DFT results

Q: What does r²SCAN+rVV10 give for a (112̄0)-oriented PdNi₂InSb surface (P3m1) (8.4 Å film)?
A: The surface energy σ is 1.4 J/m2.

Task: estimate the DFT-r2SCAN result for a (112̄0)-oriented HfCu₂ surface (P6/mmm) (8.4 Å film).
Answer: surface energy σ 2.2 J/m2

Task: estimate the DFT-r2SCAN result for a (100)-oriented Zr₂Ni₂Au surface (P4/mbm) (10.4 Å film).
Answer: surface energy σ 2.1 J/m2

Q: What does r²SCAN+SOC give for the (11-20) surface of TiTaZnC (R3m) (9.2 Å film) (remark: doubtful: it includes the strain energy of another functional's geometry)?
A: The surface energy σ is 2.3 J/m2.

Q: What does DFT-HSE06 give for a (112̄0)-oriented scandium monoselenide surface (P6̄m2) (16.3 Å film) (remark: doubtful: it includes the strain energy of another functional's geometry)?
A: The surface energy σ is 0.7 J/m2.

Q: What does r²SCAN+D3(BJ)-ATM give for the (110) surface of CaSc4Pd5 (P4/mmm) (9.4 Å film)?
A: The surface energy σ is 1.4 J/m2.

Q: What does DFT-r2SCAN give for a (001)-oriented Ti₂Co₇ surface (Fmmm) (5.8 Å film) (remark: doubtful)?
A: The surface energy σ is 2.5 J/m2.

Task: estimate the HSE12s result for the (010) surface of NiAsS (Pca21) (11.2 Å film) (remark: doubtful: it includes the strain energy of another functional's geometry).
Answer: surface energy σ 0.6 J/m2

Q: What does PET-OMAD-S (machine-learned potential) give for a (001)-oriented ScBN₂ surface (C2/m) (4.9 Å film)?
A: The surface energy σ is 0.5 J/m2.

Q: What does optB88-vdW give for a (101̄1)-oriented Nb₆Cu₇ surface (R3̄m) (12.6 Å film) (remark: doubtful: it includes the strain energy of another functional's geometry)?
A: The surface energy σ is 2.2 J/m2.

Q: What does DFT-PBEsol give for the (110) surface of V4Pt5Au (P4/mmm) (3.8 Å film)?
A: The surface energy σ is 2.5 J/m2.

Q: What does DFT-r2SCAN give for a (010)-oriented SrAuSbSe₃ surface (P2₁/m) (6.0 Å film) (remark: doubtful: it includes the strain energy of another functional's geometry)?
A: The surface energy σ is 0.5 J/m2.